| Formula | Space group | Case | Method | Remark | Highest optical phonon frequency at Γ [1/cm] |
|---|---|---|---|---|---|
| VTa4TiC6 | P-3m1 | - | PET-OMAD-S (machine-learned potential) | without LO-TO splitting | 703 |
| Mo3Rh | P63/mmc | - | PET-OMat-S (machine-learned potential) | without LO-TO splitting | 216 |
| TiTaNb$_{2}$Ge$_{2}$ | P4mm | - | PBEsol | without LO-TO splitting | 323 |
| Sr$_{2}$SeI$_{2}$ | P-3m1 | - | rVV10 | without LO-TO splitting | 162 |
| InGa2AlAs4 | I-42m | - | BEEF-vdW | without LO-TO splitting | 347 |
| PtPd2 | P-3m1 | +2% biaxial strain in the (0001) plane | HSE06 | without LO-TO splitting | 196 |
| Rh2MnAl | P4/mmm | - | HSE06 | without LO-TO splitting | 295 |
| SrSnTe2 | Cm | - | PBEsol | without LO-TO splitting | 143 |